DFT results

| Crystal | Symmetry | Theory | Formation energy [eV/atom] | experiment |
|---|---|---|---|---|
| ScHf2Ti6N9 | P-31m | DFT (r2SCAN) | -1.95 | - |
| Mg<sub>2</sub>Cr<sub>8</sub>Ir<sub>4</sub>Pd<sub>9</sub>Ag | P4/mmm | DFT (r2SCAN) | -0.29 | - |
| MgAl<sub>2</sub>SiC<sub>3</sub> | P6<sub>3</sub>mc | DFT (r2SCAN) | -0.15 | - |
| MgZr2MoN4 | I-4m2 | DFT-PBEsol | -1.34 | - |
| ScSn<sub>3</sub> | Cmcm | DFT (r2SCAN) | -0.33 | - |
| Rh<sub>3</sub>Pb<sub>3</sub>Bi<sub>4</sub> | I4/mcm | r2SCAN+rVV10 | -0.11 | - |
| GeSi2P4 | I4/m | DFT (r2SCAN) | -0.10 | - |
| Ra<sub>2</sub>CeOsO<sub>6</sub> | Fm-3m | r2SCAN+U | -2.71 | - |
| Nb<sub>5</sub>Se<sub>8</sub> | C2/m | r2SCAN+rVV10 | -1.02 | - |
| Pt<sub>2</sub>AlO<sub>6</sub> | P4<sub>2</sub>/mnm | DFT (r2SCAN) | -1.36 | - |
| Sn3GeO8 | Cmmm | DFT (r2SCAN) | -1.83 | - |
| ZnBe<sub>3</sub>Te<sub>4</sub> | P6<sub>3</sub>mc | DFT (r2SCAN) | -0.47 | - |
| Sn<sub>2</sub>Ta<sub>2</sub>O<sub>7</sub> | P4<sub>1</sub>2<sub>1</sub>2 | DFT (r2SCAN) | -2.39 | - |
| Ta<sub>3</sub>Be<sub>2</sub>B<sub>4</sub> | C2/m | DFT (r2SCAN) | -0.74 | - |
| Cs<sub>2</sub>MgZrO<sub>4</sub> | I-4 | DFT (r2SCAN) | -2.68 | - |
| Co<sub>3</sub>Au<sub>6</sub>Ge<sub>5</sub> | P-31m | DFT (r2SCAN) | 0.07 | - |
| Ag<sub>16</sub>Cd<sub>7</sub>PdSi<sub>8</sub>Se<sub>24</sub>S<sub>8</sub> | Cm | r2SCANh | -0.48 | - |
| ordered Zr<sub>1.5</sub>Ti<sub>1.5</sub>W<sub>2</sub>Te<sub>1.5</sub>Se<sub>6.5</sub>S<sub>2</sub> | P3 | DFT (r2SCAN) | -1.05 | - |
| NiTeO3 | Pbca | r2SCAN+U | -1.17 | - |
| LiSr<sub>2</sub>Mg<sub>2</sub>AlN<sub>4</sub> | P1 | DFT (r2SCAN) | -0.97 | - |
| CeCo4B4-type YRh<sub>4</sub>B<sub>4</sub> | - | DFT (r2SCAN) | -0.64 | - |
| InN | - | r2SCAN+rVV10 | -0.15 | formation enthalpy = -21 kJ/mol, or -0.109 eV/atom (wurtzite, 298 K) |
| ordered TaTe<sub>0.25</sub>S<sub>1.75</sub> | P6<sub>3</sub>mc | r2SCAN+rVV10 | -1.10 | - |
| LiMg<sub>11</sub>Zn<sub>4</sub>Te<sub>16</sub> | I-42m | DFT (r2SCAN) | -0.88 | - |